We ran HSE06 on C on B's site next to Mg on B's site in h-BN [P63/mmc] (at the measured lattice, charge +1, C1 symmetry, local vibrational mode: the only one, mainly a stretch of N-C) (remark: may lie within the host's longitudinal optical band) and found that its ω_harm is 1606 cm-1. We ran PBEsol on the band of the Si-N stretch of NH2 bonded to Si (mixed with the motion of the slab's own bonds; rock of NH2 bonded to Si; 5 modes per cell) at the reacting site after the step N-H* + HfI4 → N-HfI3* + HI on (0001) surface of β-Si3N4 bearing 6.0 NH2 and 6.0 NH per square nanometer (1.5 nm² cell) (remark: such values missed their lab check in r2SCAN+rVV10; the product may have lower forms) and found that its intensity-weighted band centre (harmonic) is 835 cm-1. We ran PBEsol at r²SCAN's lattice on substitutional aluminum neighboring substitutional nitrogen in c-Si (charge -1, Cs symmetry, local vibrational mode: the highest of 2) and found that its harmonic vibrational frequency (64-site supercell, single k-point) is 682 cm-1. When the band of the skeletal bend at CH bonded to two C and Ru (2 modes per cell) at the reacting site before the step O-Ru(C5H5)(CO)2* + H2O → O-Ru(OH)(CO)2* + CpH (earlier: RuCpEt(CO)2 binds at O-H and loses Et as C2H6) on (101) surface of α-cristobalite SiO2 with 4.9 Q³ silanols/nm² (1.6 nm² cell) is calculated with PBEsol (remark: such values missed their lab check in r2SCAN+rVV10), the intensity-weighted band centre (harmonic) is 601 cm-1. When substitutional nitrogen on the oxygen site neighboring a lanthanum monovacancy in rhombohedral LaAlO3 [R-3c, no. 167] (charge +1, C1 symmetry, local vibrational mode: the 2nd highest of 2 found about its light atoms, an asymmetric O-N-O stretch) is calculated with PBEsol at r²SCAN's lattice (remark: its lab check passed, but had no case like this), the ω_harm is 884 cm-1. We ran rev-vdW-DF2 on the band of the bend of OH bonded to two Hf (the 2nd highest in wavenumber of 5 such; one mode per cell) at the reacting site after the step O-H* + O-HfCl3* → (O)2HfCl2* + HCl (earlier: HfCl4 binds at O-H and loses Cl as HCl) on OH-terminated amorphous HfO2 (6.7 OH nm⁻²) (1.2 nm² cell) (remark: such values missed their lab check in r2SCAN+rVV10; one small patch, and a learned potential made the glass; the product may have lower forms) and found that its harmonic vibrational wavenumber ν̃ is 884 cm-1. When substitutional magnesium on the indium site neighboring substitutional nitrogen on the phosphorus site in zinc-blende InP [F-43m, no. 216] (charge -1, C3v symmetry, local vibrational mode: the 3rd highest of 4, in a phonon gap) is calculated with RPBE at r²SCAN's lattice (remark: its lab check passed, but had no case like this), the harmonic vibrational frequency (64-site supercell, single k-point) is 221 cm-1. When the band of the rock of NH2 bonded to Al (mixed with the Al-N stretch of NH2 bonded to Al; 2 modes per cell) at the reacting site after the step N-H* + MoO2Cl2 → N-MoO2Cl* + HCl on AlN(10-10) slab with a single H adsorbed on every top-layer N and a single NH2 on every top-layer Al (0.9 nm² cell) is calculated with PBEsol (remark: the product may have lower forms), the intensity-weighted band centre (harmonic) is 760 cm-1.